DFT results

With DFT (r2SCAN), we obtain for trigonal Gd2Pd6In [P-3m1] (uniaxial strain ε = +1.5% along [0001]) an average volume per atom of 19.1 A^3/atom.
Calculations on an isolated sheet of ordered W0.5Mo0.5O3 (ε_biax = +1.6% in plane) with LDA+SOC yield a theoretical E_g^dir of 2.613 eV.
With PET-OMAD-S (machine-learned potential), we obtain for Au3Pd7 [C2/m] (remark: without LO-TO splitting) a highest Γ-point phonon frequency of 206 cm-1.
With PBEsol+D3(BJ), we obtain for trigonal Ca2PbBr6 [P-31m] (remark: without LO-TO splitting) a highest Γ-point phonon frequency of 218 cm-1.